Formula & Space group & Method & E$_{f}$ [eV per atom] \\
\hline
Zr2Te3 & P-31c & DFT-r2SCAN & -1.1 \\
Ag1 Be2 Ga1 Te4 & I-42m & HSE06+D3 & -0.3 \\
BaMg$_{6}$Zn$_{2}$ & No. 10 & vdW-DF-cx & 0.0 \\
CuAl2-type Ta$_{2}$Ni & - & DFT-r2SCAN & -0.3 \\
Mg$_{3}$In$_{2}$Se$_{6}$ & No. 146 & r2SCAN+rVV10 & -1.1 \\
Ru$_{5}$Ir & No. 189 & r2SCAN+rVV10 & 0.0 \\
Ce5Si3 & I4/mcm & DFT-r2SCAN & -0.6 \\
Li$_{2}$GeN$_{2}$ & No. 14 & r2SCANh & -0.5 \\